Compound, Symmetry, Case, Theory, Remark, Result
gas-phase reaction Al(N(CH3)2)3 → Al(CH3NCH2)(N(CH3)2)2 + H, -, -, PBE0-D3(BJ), not checked against measurements, Δ_rH(298 K) 362.6 kJ/mol; reaction entropy ΔS at T = 298 K and p = 1 bar 139 J/(mol K)
an adlayer of EtCp on Rh(211), -, 1.07 nm² cell, rev-vdW-DF2, "not checked against measurements; a forced packing, past saturation", "E_f per adsorbate at 4.7 nm⁻² (average, referenced to CH4(g) and H2(g)) 6.35 eV"
gas-phase bond fission of TaF2(OH) yielding TaF(OH) + F, -, -, ωB97M-V//ωB97X-D3(BJ), not checked against measurements; a ground state's spin is unsure, BDE at 0 K 6.77 eV
a single Cu adatom on Cu(110) under 3% of biaxial tension, -, -, transition-state theory on PBEsol with r2SCAN+rVV10's prefactor, "not checked against measurements; the prefactor is assumed, and may be tenfold off", "atomic exchange rate per path, adatom with surface atom, at 25 °C 320000 s⁻¹; atomic exchange rate per path, adatom with surface atom, at 100 °C 7.5e+06 s⁻¹; atomic exchange rate per path, adatom with surface atom, at 250 °C 2.8e+08 s⁻¹; atomic exchange rate per path, adatom with surface atom, at 400 °C 2.1e+09 s⁻¹"
isolated system of one neutral boron atom and one neutral lutetium atom, -, "lowest electronic state found, head-on collision, by centre-of-mass energy", scalar-relativistic Hartree-Fock, not checked against measurements, minimum internuclear distance at a collision energy of 1 eV 1.756 Å; minimum internuclear distance at a collision energy of 3 eV 1.627 Å; minimum internuclear distance at a collision energy of 10 eV 1.347 Å; minimum internuclear distance at a collision energy of 30 eV 1.071 Å; minimum internuclear distance at a collision energy of 100 eV 0.823 Å; minimum internuclear distance at a collision energy of 300 eV 0.608 Å
Ge(001) with an overlayer of SiO2, -, model's 10 Ge atoms bonded to two Ge and two O in the Ge in a stack, PBEsol on HSE06 geometries, atoms' shifts narrowly missed their lab check; one small model of the interface, average initial-state Ge 2p core-level shift relative to the mean binding energy inside the germanium 0.12 eV; lowest initial-state shift ΔE_B of the Ge 2p level relative to its mean in the interior of the germanium -0.04 eV; max initial-state ΔE_B(Ge 2p) relative to the mean E_B inside the Ge 0.36 eV
alpha-Al2O3, "R-3c, no. 167", "H interstitial complexed with a H interstitial, charge -1, spin 1/2, about C1 symmetry, nucleus: O with 4 Al at 1.86 to 1.98 Å and 1 H at 2.04 Å, 2.04 Å from the atom with the most spin", HSE, this charge is never the stable one, ¹⁷O A-tensor eigenvalue of smallest magnitude -28.9 MHz; ¹⁷O principal hyperfine coupling constant (middle by magnitude) -29.0 MHz; largest-magnitude principal value of the ¹⁷O hyperfine tensor -56.4 MHz; core contribution to the ¹⁷O Fermi contact term 6.74 MHz
amorphous MoO3 with 4.1 × 10¹⁴ OH/cm² (model of Mo native oxide), -, "reaction Hf(NO3)4 → Hf(NO3)3* + NO3*, 1.46 nm² cell, gas at 10 Pa", transition-state theory on ωB97M-V//r2SCAN+rVV10, "r2SCAN+rVV10 missed its lab check on sticking probabilities; a higher saddle may lie on the way; an unconfirmed saddle; an upper limit; one patch of a glass that a learned potential made; other bonds change too; the product can fall back, so it assumes a further step that takes 1 s; with estimated vibrations", "log10 of the site-normalised net rate (s⁻¹) at 150 °C, parallel reactions not considered -17.5; log10 of the site-normalised net rate (s⁻¹) at 250 °C, parallel reactions not considered -17.0; log10 of the site-normalised net rate (s⁻¹) at 350 °C, parallel reactions not considered -16.6; log10 of the site-normalised net rate (s⁻¹) at 450 °C, parallel reactions not considered -16.4"
gas-phase abstraction pathway from RhF6 + H to RhF5 + HF, -, -, ωB97X-D3(BJ), -, first reactant's reacting Rh–F bond length 1.81 Å; Mayer's bond order for the reacting rhodium-fluorine bond in the first-listed reactant 0.90; Hirshfeld partial charge on the Rh atom of the first reactant 1.05 e
GaN, -, "B incorporated on the Ga sublattice complexed with a vacant Ga site, net spin 2 μB at charge +1 and 3 μB at charge 0", DD-r2SCAN, the same atoms are lower as another defect; may be a broken-symmetry spin state; the spin is unsure; such values missed their lab check, FWHM at 0 K of the luminescence from electron capture by a centre of charge +1 0.31 eV
vapor-phase conversion of Al(CH3)2Cl and Si2H6 into AlH(CH3)Cl and CH3SiH2SiH3 by exchange of ligands, -, -, r2SCAN-D4//ωB97X-D3(BJ), not checked against measurements, enthalpic barrier at 298 K from infinitely separated reactants along the singlet reaction path 82.4 kJ/mol
"anatase TiO2:Al,H (1 Al replacing Ti, 1 interstitial H, 16-formula-unit cell)", -, "lowest arrangement found, stress-free, space group P1", r2SCAN+rVV10, not checked against measurements, mean bond distance around Ti 1.943 Å; effective coordination number of Ti 5.9; mean bond distance around Al 1.899 Å; effective coordination number of Al 6; mean bond distance around H 0.976 Å; effective coordination number of H 1
D023-ZrGa3, "I4/mmm, no. 139", r2SCAN structure, r2SCAN+SOC + Boltzmann transport with a constant relaxation time, the same calculation in r2SCAN missed its lab check on Hall coefficients for a constant mean free path; so anisotropic that a polycrystal's value can lie far from the mean, ordinary Hall effect (OHE) coefficient in a weak a-axis magnetic field at 295 K (negative for electrons) -4.83 ×10⁻¹⁰ m³/C; ordinary Hall resistivity per unit field ρ_H/B at 295 K for weak B along c (negative for electron-like conduction) -2.40 ×10⁻¹⁰ m³/C; orientationally averaged weak-field ordinary Hall coefficient at 295 K -4.02 ×10⁻¹⁰ m³/C
Al3Sc, Pm-3m, "Hf on Sc's site at the antiphase boundary on (111), with a shift of 1/2[1-10]", PBEsol on r2SCAN geometries, not checked against measurements, segregation energy at the site closest to the fault plane (negative = bound) -0.152 eV
freestanding MoSe2 monolayer with adsorbed HF, -, "coverage 0.66 per nm², intact", ωB97M-V//r2SCAN+rVV10, not checked against measurements, adsorption energy (negative if bound) -0.13 eV
non-crystalline In–Ga–Zn oxide with [In]:[Ga]:[Zn] = 3:1:2, -, "O atom (neighbours Zn at 1.96 Å (which has 4 O), Zn at 1.97 Å (4 O), In at 2.21 Å (6 O), Zn at 2.27 Å (5 O); 2.59 Å from the defect) at interstitial H (charge -1; as H on metal; nearest metals Ga at 1.6 Å, Zn at 2.1 Å, In at 3.1 Å, Zn at 3.2 Å and In at 3.3 Å)", HSE06 on r2SCAN geometries, such values missed their lab check; a learned potential made the glass; usually not the lowest form at this charge; includes a lasting rearrangement of the glass, ¹⁷O quadrupole coupling constant (C_Q) -2.82 MHz; electric field gradient asymmetry parameter 0.81
amorphous ternary oxide containing indium and gallium in a mole ratio of 1 to 5, -, "O atom (bonded to 2 In and 2 Ga; 3.94 Å from the defect) at interstitial H (charge +1; as a hydroxyl; nearest metals In at 2.4 Å, Ga at 2.5 Å, In at 2.6 Å, Ga at 3.0 Å and Ga at 3.4 Å)", r²SCAN, such values missed their lab check; a learned potential made the glass, ¹⁷O quadrupole coupling constant (C_Q) -1.66 MHz; electric field gradient asymmetry parameter 0.55
ZrBr3, P63/mcm, -, rev-vdW-DF2, not checked against measurements; has imaginary modes; open d shells are described poorly without a U, formation energy (from solid Zr and Br₂ gas) -1.6 eV atom⁻¹
gas-phase reaction P(CH3)3 → P(CH3)2 + CH3, -, -, r2SCAN-D4//PBE0-D3(BJ), -, Δ_rH(298 K) 281.7 kJ/mol
bare Ru(0001) surface, -, "(2,4-dimethylpentadienyl)(ethylcyclopentadienyl)ruthenium adsorbed on a full inhibitor layer of acetylacetone (enol) (bound by Hacac → C5H7O2* + ½ H2; 2.5 per nm²), less one molecule per cell,, 1.57 nm² cell, gas at 10 Pa", transition-state theory on optB88-vdW//r2SCAN+rVV10, not checked against measurements; with estimated vibrations, "log10 of the equilibrium site occupancy (fraction of sites) by the intact molecule at 250 °C, neglecting reactions -4.6"
MgO, Fm-3m, "Sb on Mg's site, charge +3, no free-carrier scattering", PBEsol (partly with r2SCAN force constants) + T-matrix and Boltzmann transport, the same calculation in r2SCAN missed its lab check on dopants that give free carriers; the defect's scattering is probably a little low, "defect concentration giving Δκ_L/κ_L,0 = −10% at 300 K 1.8e+19 cm^-3; defect concentration giving Δκ_L/κ_L,0 = −50% at 300 K 2.3e+20 cm^-3"
second transition structure along the aqueous reaction pathway for F⁻-mediated Ge–Sn scission in GeSn modeled as a Ge(OH)3-SnH3 cluster, -, "3 further explicit waters, etchant at 1 mol/L, associative path; at this point: Ge-Sn breaks", ωB97M-V/SMD//B3LYP-D4, -, Wiberg bond index of the Ge–Sn bond to the leaving group 0.13; charge of the central Ge in Knizia's intrinsic atomic orbital scheme 1.79 e; IAO partial charge of the leaving tin atom -0.17 e
Ag5 cluster on Ti(0001), -, "lowest form found, unreacted with the surface", r2SCAN+rVV10, this method missed its lab check; the slab's magnetism may be an artefact, per-atom dissociation energy of the supported cluster into isolated adatoms 0.23 eV; formation energy per atom relative to the bulk metal -0.07 eV; binding energy per atom relative to free atoms (positive = bound) 3.24 eV; splitting energy into 3-atom + 2-atom adsorbed clusters 0.37 eV
gaseous SiCl2(OH)2, -, -, PBE0-D3(BJ), -, r(Si-Cl) between the central atom and the ligand 2.042 Å; r(Si-O) between the central atom and the ligand 1.614 Å; intrinsic atomic orbital partial charge on the central silicon 1.52 e; net Bader charge on the Si center 3.14 e